Simulation summary

| formula | space group | method | E_form [eV per atom] |
|---|---|---|---|
| LaSi6 | Cmcm | PET-OMat-S (machine-learned potential) | -0.15 |
| Ag2CuSn | P3m1 | RPBE | 0.17 |